formula & space group & theory & result \\
\hline
gadolinium tungsten oxide Gd$_2$W$_2$O$_9$ & P2$_1$/c & r2SCAN & average QTAIM atomic volume of Gd 14.2 Å3; average QTAIM atomic volume of W 8.9 Å3; average QTAIM atomic volume of O 12.8 Å3 \\
intermetallic ScMgPd & Cmcm & r2SCAN & average QTAIM atomic volume of Sc 12.5 Å3; average QTAIM atomic volume of Mg 7.5 Å3; average QTAIM atomic volume of Pd 36.9 Å3 \\
C$_{17}$H$_{14}$BrNO$_4$ & P-1 & r2SCAN+rVV10 & average QTAIM atomic volume of C 9.5 Å3; average QTAIM atomic volume of H 5.8 Å3; average QTAIM atomic volume of O 15.0 Å3; average QTAIM atomic volume of N 14.0 Å3; average QTAIM atomic volume of Br 36.5 Å3 \\
manganese ruthenium telluride Mn$_2$RuTe$_6$ & P-31m & r2SCAN+rVV10 & average QTAIM atomic volume of Mn 12.5 Å3; average QTAIM atomic volume of Ru 17.4 Å3; average QTAIM atomic volume of Te 31.2 Å3 \\
intermetallic BaIn$_3$Bi$_2$ & C2/m & r2SCAN+rVV10 & average QTAIM atomic volume of Ba 30.1 Å3; average QTAIM atomic volume of In 27.5 Å3; average QTAIM atomic volume of Bi 40.5 Å3 \\
Ca2Ir3In5 & Cmc21 & r2SCAN & average QTAIM atomic volume of Ca 13.6 Å3; average QTAIM atomic volume of Ir 27.7 Å3; average QTAIM atomic volume of In 20.9 Å3 \\
AcBrCl2 & Pm & r2SCAN+rVV10 & average QTAIM atomic volume of Ac 23.1 Å3; average QTAIM atomic volume of Br 34.9 Å3; average QTAIM atomic volume of Cl 28.9 Å3 \\
ordered Mg$_{0.8}$Zn$_{0.2}$Ga & P4/mmm & r2SCAN & average QTAIM atomic volume of Mg 6.6 Å3; average QTAIM atomic volume of Zn 16.8 Å3; average QTAIM atomic volume of Ga 27.9 Å3 \\
ScGeO & P4/nmm & r2SCAN & average QTAIM atomic volume of Sc 9.7 Å3; average QTAIM atomic volume of Ge 23.8 Å3; average QTAIM atomic volume of O 13.4 Å3 \\
C$_8$H$_9$NO$_9$Zn & P-1 & r2SCAN+rVV10 & average QTAIM atomic volume of N 6.7 Å3; average QTAIM atomic volume of H 3.2 Å3; average QTAIM atomic volume of Zn 8.7 Å3; average QTAIM atomic volume of C 8.9 Å3; average QTAIM atomic volume of O 15.3 Å3 \\
Ti$_4$AuGeN$_2$ & P-6m2 & r2SCAN & average QTAIM atomic volume of Ti 9.4 Å3; average QTAIM atomic volume of Au 23.2 Å3; average QTAIM atomic volume of Ge 20.7 Å3; average QTAIM atomic volume of N 11.4 Å3 \\
Y$_3$Mg$_3$PtCuAu & P-6 & r2SCAN & average QTAIM atomic volume of Y 17.0 Å3; average QTAIM atomic volume of Mg 8.4 Å3; average QTAIM atomic volume of Pt 39.8 Å3; average QTAIM atomic volume of Cu 39.9 Å3; average QTAIM atomic volume of Au 39.7 Å3 \\
strontium gallium osmium oxide SrGaOsO$_5$ & C2/c & r2SCAN & average QTAIM atomic volume of Sr 16.5 Å3; average QTAIM atomic volume of Ga 8.9 Å3; average QTAIM atomic volume of Os 10.7 Å3; average QTAIM atomic volume of O 13.7 Å3 \\
intermetallic VWIr$_2$ & Cmmm & r2SCAN & average QTAIM atomic volume of V 9.3 Å3; average QTAIM atomic volume of W 13.2 Å3; average QTAIM atomic volume of Ir 17.4 Å3 \\
intermetallic CaMgCu$_2$ & Pnma & r2SCAN & average QTAIM atomic volume of Ca 14.5 Å3; average QTAIM atomic volume of Mg 10.3 Å3; average QTAIM atomic volume of Cu 26.1 Å3 \\
FePdSbO$_6$ & P-31c & r2SCAN+U & average QTAIM atomic volume of Fe 8.0 Å3; average QTAIM atomic volume of Pd 10.7 Å3; average QTAIM atomic volume of Sb 8.9 Å3; average QTAIM atomic volume of O 11.7 Å3 \\
intermetallic La$_2$Pd$_3$Al$_9$ & Cmcm & r2SCAN & average QTAIM atomic volume of La 22.0 Å3; average QTAIM atomic volume of Pd 29.4 Å3; average QTAIM atomic volume of Al 13.2 Å3 \\
iron scandium tin oxide FeSc$_2$SnO$_6$ & P1 & r2SCAN+U & average QTAIM atomic volume of Fe 10.0 Å3; average QTAIM atomic volume of Sc 8.5 Å3; average QTAIM atomic volume of Sn 10.2 Å3; average QTAIM atomic volume of O 13.3 Å3 \\
intermetallic ZnInGa$_6$ & P4/mmm & r2SCAN & average QTAIM atomic volume of Zn 15.6 Å3; average QTAIM atomic volume of In 21.2 Å3; average QTAIM atomic volume of Ga 18.5 Å3 \\
intermetallic Sc$_5$Zn & C2/m & r2SCAN & average QTAIM atomic volume of Sc 20.2 Å3; average QTAIM atomic volume of Zn 30.7 Å3 \\
GaPTeSe$_3$ & P1 & r2SCAN+rVV10 & average QTAIM atomic volume of Ga 15.6 Å3; average QTAIM atomic volume of P 16.3 Å3; average QTAIM atomic volume of Te 37.8 Å3; average QTAIM atomic volume of Se 32.0 Å3 \\
cubic MgZrF$_6$ & - & r2SCAN & average QTAIM atomic volume of Mg 4.5 Å3; average QTAIM atomic volume of Zr 9.8 Å3; average QTAIM atomic volume of F 16.7 Å3 \\
CoTi$_3$Sn$_2$(PO$_4$)$_6$ & P1 & r2SCAN+U & average QTAIM atomic volume of Co 9.4 Å3; average QTAIM atomic volume of Ti 6.8 Å3; average QTAIM atomic volume of Sn 24.2 Å3; average QTAIM atomic volume of P 2.8 Å3; average QTAIM atomic volume of O 15.6 Å3 \\
BaBi$_6$O$_4$(PO$_4$)$_4$ & P-1 & r2SCAN & average QTAIM atomic volume of Ba 22.1 Å3; average QTAIM atomic volume of Bi 18.3 Å3; average QTAIM atomic volume of P 2.8 Å3; average QTAIM atomic volume of O 14.6 Å3 \\
InPaGe2O8 & I-4m2 & r2SCAN & average QTAIM atomic volume of In 11.1 Å3; average QTAIM atomic volume of Pa 14.5 Å3; average QTAIM atomic volume of Ge 8.0 Å3; average QTAIM atomic volume of O 13.9 Å3 \\
lanthanum magnesium arsenide La$_6$Mg$_{23}$As & Fm-3m & r2SCAN & average QTAIM atomic volume of La 29.2 Å3; average QTAIM atomic volume of Mg 25.1 Å3; average QTAIM atomic volume of As 34.1 Å3 \\
Sr2Cu3GaAl4 & P-4m2 & r2SCAN & average QTAIM atomic volume of Sr 18.5 Å3; average QTAIM atomic volume of Cu 24.8 Å3; average QTAIM atomic volume of Ga 25.7 Å3; average QTAIM atomic volume of Al 14.5 Å3 \\
Mn$_2$GeC & P6$_3$/mmc & r2SCAN & average QTAIM atomic volume of Mn 9.2 Å3; average QTAIM atomic volume of Ge 16.8 Å3; average QTAIM atomic volume of C 9.6 Å3 \\
cesium gallium molybdenum oxide CsGaMo$_2$O$_8$ & P-3m1 & r2SCAN & average QTAIM atomic volume of Cs 35.3 Å3; average QTAIM atomic volume of Ga 6.7 Å3; average QTAIM atomic volume of Mo 11.6 Å3; average QTAIM atomic volume of O 17.8 Å3 \\
Ba2SrTeO6 & C2/m & r2SCAN & average QTAIM atomic volume of Ba 24.0 Å3; average QTAIM atomic volume of Sr 15.2 Å3; average QTAIM atomic volume of Te 8.4 Å3; average QTAIM atomic volume of O 14.6 Å3 \\
Sc2WRu5B2 & P4/mbm & r2SCAN & average QTAIM atomic volume of Sc 9.7 Å3; average QTAIM atomic volume of W 14.4 Å3; average QTAIM atomic volume of Ru 16.8 Å3; average QTAIM atomic volume of B 8.0 Å3 \\
potassium titanium sulfide K$_2$Ti$_2$S$_5$ & C2/c & r2SCAN & average QTAIM atomic volume of K 20.7 Å3; average QTAIM atomic volume of Ti 9.8 Å3; average QTAIM atomic volume of S 31.5 Å3 \\